r²SCAN run on YbIr2Ge2 in P4/nmm, (112) facet finished: surface energy = 1.4 J m⁻²
r²SCAN run on IrGa2 in Fm-3m, (110) surface finished: surface energy = 1.2 J m⁻²
r²SCAN run on Li2AgSbS4 in I-42m, (112) facet finished: surface energy = 0.4 J m⁻²
r²SCAN run on Li3Ni2Ga3 in R-3m, (0001) facet, no spin finished: surface energy = 0.7 J m⁻²
r²SCAN run on Tm5Ru2 in C2/c, (100) surface finished: surface energy = 1.2 J m⁻²
r²SCAN+rVV10 run on LiCaAs in Pnma, (001) facet finished: surface energy = 1.0 J m⁻²
r²SCAN+rVV10 run on PbZn31Te32 in Pm, (010) facet finished: surface energy = 0.4 J m⁻²
r²SCAN run on Cd2Si3Se8 in P-4, (100) facet finished: surface energy = 0.6 J m⁻²
r²SCAN run on MoZn4In8Sn3P16 in P-4m2, (112) facet finished: surface energy = 0.8 J m⁻²
r²SCAN run on YCu3Au2 in R3m, (0001) facet finished: surface energy = 1.3 J m⁻²
r²SCAN run on Mn2In2O7 in Fd-3m, (211) facet finished: surface energy = 1.8 J m⁻²
r²SCAN+rVV10 run on Sc3Zr2Bi3 in P6_3/mcm, (11-22) facet finished: surface energy = 1.3 J m⁻²
r²SCAN run on Mn5FeCo6 in Cmmm, (100) facet finished: surface energy = 2.4 J m⁻²
r²SCAN run on FeCo2Pd3 in P4/mmm, (001) facet finished: surface energy = 1.7 J m⁻²
GGA-PBEsol run on HgRhSiO4(OH) in Pnma, (210) facet (remark: may be polar) finished: surface energy = 1.0 J m⁻²
r²SCAN run on ScNi2Al in Fm-3m, (221) surface, no spin finished: surface energy = 1.9 J m⁻²
r²SCAN+rVV10 run on CsC5 in Cmmm, (001) facet finished: surface energy = 0.2 J m⁻²
r²SCAN run on MgNi2Si2 in I4/mmm, (114) facet, no spin finished: surface energy = 1.4 J m⁻²
r²SCAN run on Ti8Ge16O47Se in P1, (1-10) facet finished: surface energy = 0.6 J m⁻²
r²SCAN run on ReMnB4 in Pmma, (011) facet finished: surface energy = 3.1 J m⁻²
r²SCAN run on Ti3Ge2N2 in P-3m1, (0001) facet finished: surface energy = 1.0 J m⁻²
r²SCAN run on TaPt2 in Pnma, (101) surface finished: surface energy = 2.3 J m⁻²
r²SCAN run on Er2Pt9Ga3 in Cmcm, (001) facet finished: surface energy = 1.6 J m⁻²
DFT-LDA run on Zr4MoGe3 in I4/mcm, (301) facet finished: surface energy = 2.2 J m⁻²